Simulation summary

crystal & space group & case & functional & remark & result \\
\hline
a-In–Ga–Zn–O with cation ratio In:Ga:Zn = 4:1:1 & - & O atom (bonded to 2 In and 1 Ga; 1.58 Å from the defect) at interstitial H (charge -1; as a hydroxyl; nearest metals Ga at 2.5 Å, Ga at 2.5 Å, In at 2.6 Å, In at 2.7 Å and In at 2.8 Å) & r²SCAN & not checked against measurements; a learned potential made the glass; the structure isn't a minimum in HSE06; metals trap two of the electrons, and in HSE06 such forms are almost never as stable as charge +1; without the cell's charged background, about 0.2 eV higher per unit of positive charge; with the core hole its sign may differ & initial-state chemical shift of the O 1s binding energy from its mean in the defect-free film 0.18 eV; initial-state contribution to the O 1s binding energy shift, referenced to the same atom with no defect present 0.27 eV \\
a-In–Ga–Zn–O with cation ratio In:Ga:Zn = 3:2:1 & - & In atom (bonded to 6 O; to 5 O without the defect; 2.69 Å from the defect) at interstitial H (charge +1; as a hydroxyl; nearest metals Ga at 2.4 Å, Zn at 2.7 Å, In at 2.7 Å, Ga at 2.8 Å and In at 3.2 Å) & HSE06 on r2SCAN geometries & such values missed their lab check, which had only other elements; a learned potential made the glass & indium-115 quadrupolar coupling C_Q 300 MHz \\
unsupported (0001) nanosheet of 6 cation layers taken from the wurtzite polymorph of GaN (P6_3mc) & - & 4 each of Cl⁻ and H⁺ adsorbed on the positive and negative surfaces, respectively, per 2×2 cell of 35 Å² & r2SCAN+rVV10 & not checked against measurements; the relaxation didn't fully converge; unsure, as the film's gap is nearly or fully closed in r2SCAN+rVV10; sensitive to the arrangement of H & vacuum-level shift on going from the negatively to the positively polarised face 4.83 eV \\
HZO & Pc & substitutional yttrium on the hafnium site next to an oxygen vacancy, polar orthorhombic phase, Hf and Zr in alternate (001) planes, charge 0, spin 1/2, on the O site with 2 Hf and 1 Zr at a mean 2.11 Å, about C1 symmetry, nucleus: Zr with 6 O at 2.03 to 2.22 Å, with the most spin & HSE06 & - & f-orbital spin population in the atom's PAW sphere 0.001 electrons \\
zinc-blende gallium phosphide & - & arsenic interstitial, under the most favourable growth conditions for the dopant, Δμ_As = 0 eV relative to the elemental phase & r2SCAN with HSE06 band edges & a lower state may be missing; the guest may have taken a host atom's site; not checked against measurements & ΔE$_f$(q = 0) with the Fermi energy at the VBM 4.06 eV; ΔE$_f$(q = -1) with the Fermi energy at the VBM 5.44 eV; formation energy (E$_F$ = E$_g$/2) 4.06 eV \\
breaking of the Ge-O bond in a cluster model of GeO$_2$, Ge(OH)$_3$-OGe(OH)$_3$, on reaction with H$_3$PO$_4$ in the aqueous phase & - & associative pathway, 2 additional explicit waters, etchant concentration 1 mol/L & LC-ωPBE-D3(BJ)/SMD//B3LYP-D4 & this method missed its lab check & ΔG$_{PC}$ relative to isolated reactants (T = 25 °C) 7.6 kJ/mol \\
dangling bond on an As atom bonded to two Ga and one As, near the interface of Al$_2$O$_3$ deposited on the As-terminated GaAs(001) surface & - & 1.6 Å into the GaAs from interface 2, the lower As-terminated (001) face of GaAs against Al2O3, total charge 0, reaction: among the atoms of As-H + HF, a step that breaks As-H, As-H, Ga-As and Al-F and forms As-As, As-H, Ga-H, Al-F, O-Al and Al-F & HISS & one path at one site in one model; an end point may not be fully relaxed; not checked against measurements & E(initial) w.r.t. isolated passivated site (q = 0) + gas-phase HF -1.73 eV; energy of the final configuration relative to an isolated uncharged passivated centre and one HF molecule in vacuum -1.16 eV \\
thermal ALD of MoSi2 on Mo/Si-terminated tetragonal MoSi2(110) from MoH2Cp2, then Si2H6 & - & doses: 10 Pa for 2 s then 100 Pa for 10 s, with 5 s purges & a mean-field microkinetic model on r2SCAN+rVV10//rev-vdW-DF2 (worse than guessing on published processes) & this model missed its lab check; the precursor already loosens a ligand as it lands; the model has no sink for the precursor's carbon, so any that stays limits growth; no growth of MoSi2, with solid SiC favoured; that may be false, as this functional puts deposition too far uphill & net Mo deposition per ALD cycle at 100 °C 0.00 atoms/nm²; net Si deposition per ALD cycle at 100 °C 0.00 atoms/nm²; net Mo deposition per ALD cycle at 200 °C 0.00 atoms/nm²; net Si deposition per ALD cycle at 200 °C 0.00 atoms/nm² \\